First-principles data

Crystal	Symmetry	Theory	Remark	Result
SrPdAs	P63/mmc	r²SCAN	-	rms vibrational amplitude of strontium in the c direction at 298 K 0.098 Å; root-mean-square displacement of strontium perpendicular to the c axis at 298 K 0.104 Å; rms vibrational amplitude of palladium in the c direction at 298 K 0.112 Å; root-mean-square displacement of palladium perpendicular to the c axis at 298 K 0.099 Å; rms vibrational amplitude of arsenic in the c direction at 298 K 0.127 Å; root-mean-square displacement of arsenic perpendicular to the c axis at 298 K 0.093 Å
ZnCN2	I-42d	r²SCAN	signs depend on the cell's orientation	Pockels coefficient r63 1.13 pm/V; Pockels coefficient r41 -0.63 pm/V